compound	space group	functional	remark	electron effective mass [m0]
InPb2NbO6	P4/mmm	PBEsol	doubtful	0.44